Simulation summary

A Ga atom (bonded to 5 O; 3.81 Å from the defect) at an O vacancy holding one H (charge -1; as H on metal; the missing O was bonded to 2 In, 1 Ga and 1 Zn; nearest metals Zn at 1.8 Å, Ga at 2.0 Å, In at 2.2 Å, In at 2.6 Å and In at 3.3 Å) in amorphous InGaZnO_x (In/Ga/Zn molar ratio 3/2/1) was studied in DFT-r2SCAN (remark: not checked against measurements; a learned potential made the glass; it may ionize in a larger cell; metals trap two of the electrons, and in HSE06 such forms are almost never as stable as charge +1; includes a lasting rearrangement of the glass; without the cell's charged background, about 0.2 eV higher per unit of positive charge; with the core hole its sign may differ), where its initial-state chemical shift of the Ga 1s binding energy from its mean in the defect-free film equals -0.13 eV and its initial-state gallium 1s core-electron binding energy minus that of the same atom without the defect equals -0.09 eV.
Within r2SCAN-D4//ωB97X-D3(BJ), an oxidative-addition intermediate in the homogeneous gas reaction between Pt(CH3)2 and SiHCl3 that produces PtH(SiCl3)(CH3)2 (singlet, with both the reactant and the product bonds) (remark: not checked against measurements) is found to have a relative enthalpy at 298 K (vs. separated reactants) of -112.4 kJ mol⁻¹.
Ga on In's site beside a vacancy of Se in free-standing monolayer InSe was studied in rev-vdW-DF2, where its stable defect charge q (E_F = midgap) equals 0.00 e.
Within B3LYP-D4/C-PCM, the aqueous-phase hydrolysis of the Zr-O linkage by H3O⁺ in the Zr(OH)3-OZr(OH)3 cluster representing ZrO2 (hydrolysis in 1 M etchant with 4 extra explicit solvent waters) (remark: this method missed its lab check; the metal has fewer neighbors than in many solids, so may react far more easily than its film; the metal may hold too few waters; ωB97M-V's barriers on metals are below measured ones; forms with a further bridge, which can be much lower, were left out) is found to have a G(top) − G(bottom) at 25 °C for the two points that set the ωB97M-V barrier of 52.5 kJ mol⁻¹.
Cleavage on the (311) plane of C [Fd-3m] (cut between atomic planes 0.80 Å apart, reconstructed in a cell of 4.36 × 5.03 Å at 107°) was studied in DFT-r2SCAN (remark: not checked against measurements), where its relaxed work of separation W_sep for the lowest-energy structure found with r2SCAN (both surfaces combined) equals 9.42 J/m².
Within RPBE ΔSCF on r2SCAN+rVV10 geometries, an N atom (bonded to 2 C and Hf; one of 2 alike) of intact adsorbed Hf(NMe2)4 on pristine Pt(111) (coverage 0.94 × 10¹⁴ cm⁻²) (remark: not checked against measurements) is found to have a N 1s core-level shift relative to N bonded to 2 C and Hf in gas-phase Hf(NMe2)4 (adsorbate-free surface's work function added) of 0.05 eV.
one N atom on a suspended h-BN monolayer with a six-atom vacancy formed by removing one ring was studied in HSE06-D3(BJ) on r2SCAN+rVV10 geometries (remark: barely checked against measurements), where its E_ads at the preferred site (vs. isolated atom, > 0 if bound) equals 4.73 eV, its ΔE relative to ½ N2, deepest site equals 0.14 eV and its energy of the deepest site relative to adsorption on the pristine sheet equals -4.53 eV.
the gas-phase reaction Sn(CH3)(NH2)3 + NH3 → Sn(NH2)4 + CH4 was studied in transition-state theory with Eckart tunneling on r2SCAN-D4//ωB97X-D3(BJ) (remark: the same calculation in ωB97M-V missed its lab check on rates), where its log10(k_∞/cm³ molecule⁻¹ s⁻¹) at 100 °C equals -32.5, its log10(k_∞/cm³ molecule⁻¹ s⁻¹) at 200 °C equals -28.8, its log10(k_∞/cm³ molecule⁻¹ s⁻¹) at 300 °C equals -26.2 and its log10(k_∞/cm³ molecule⁻¹ s⁻¹) at 400 °C equals -24.4.